DFT results

At the HISS level, an O vacancy with added H near the interface of amorphous La2O3 on amorphous SiO2 (3.1 Å into the amorphous La2O3 from interface 1) (remark: one site in one model; the passivant doesn't stay bonded at the defect; includes a wider rearrangement of the stack; the same calculation in HSE06 missed its lab check) shows a +3/+1 trap level above the valence band edge of amorphous La2O3 of 3.52 eV.